Simulation summary

When the recoil ejection of O from the surface of fluorinated bixbyite In2O3(111), 3.4 bridge-bonded F per nm² (1.78 nm² slab at 0 K, O launched at 8.18 eV along the outward normal from 1.83 Å below the top atom, 4 bonds to substrate In, single run) is calculated with r²SCAN molecular dynamics, the displacement of O along the outward surface normal after 5.48 fs is 0.54 Å, the displacement of O along the outward surface normal after 11.25 fs is 1.07 Å, the displacement of O along the outward surface normal after 16.58 fs is 1.52 Å, the displacement of O along the outward surface normal after 24.33 fs is 2.04 Å, the displacement of O along the outward surface normal after 34.35 fs is 2.54 Å and the displacement of O along the outward surface normal after 46.35 fs is 3.03 Å.

When the recoil ejection of O from the surface of clean Al(100) + 6.3 O/nm² (11.14 eV primary knock-on atom O in the topmost position, 3 O–Al bonds to the slab, directed along the normal toward vacuum, 1.27 nm² cell, 0 K, one simulation) is calculated with r²SCAN molecular dynamics, the displacement of O along the outward surface normal after 4.72 fs is 0.54 Å, the displacement of O along the outward surface normal after 9.95 fs is 1.07 Å, the displacement of O along the outward surface normal after 15.13 fs is 1.51 Å, the displacement of O along the outward surface normal after 22.81 fs is 2.04 Å, the displacement of O along the outward surface normal after 32.21 fs is 2.57 Å and the displacement of O along the outward surface normal after 41.24 fs is 3.01 Å.